First-principles data

[DFT-r2SCAN] C substituting for Si at the coincidence interface of B20 CoSi(001) with Ta-terminated WC-type TaN(0001), most stable site, one solute atom per 1.54 nm², matched at 8:21 surface cells, rotated by 0°, TaN strained by -0.5% and -1.5% (remark: an idealized interface, with no sites tried inside the TaN; r2SCAN probably overstates its magnetism; may not be fully relaxed; the host has moments that may be an artifact; the interface was relaxed in a higher electronic state): shortest C-Si distance from the solute = 1.96 Å, shortest C-Co distance from the solute = 2.01 Å, shortest C-Ta distance from the solute = 2.14 Å, Bader charge of the C solute = -1.73 e, Voronoi volume of the C solute = 10.1 Å³